First-principles data

* A15 Nb3Os (Pm-3n): r2SCAN meta-GGA energy of formation -0.31 eV/atom
* orthorhombic ordered Ta0.5Nb0.5Al3 (Cmmm): DFT (PBE) energy of formation -0.38 eV/atom
* trigonal ScAgS2 (P3m1): WC (remark: doubtful: it includes the strain energy of another functional's geometry) energy of formation -1.25 eV/atom
* monoclinic ordered Cs0.5Rb1.5PdC2 (Cm): DFT (PBE) (remark: doubtful: it includes the strain energy of another functional's geometry) energy of formation 0.02 eV/atom